Formula, Symmetry, System, Method, Result
In2Al3P4As, Imm2, -, PBEsol, bulk elastic modulus 76 GPa
Al2CS (11-20) surface, R-3m, 8.0 Å thick film, PBE, work function φ 4.78 eV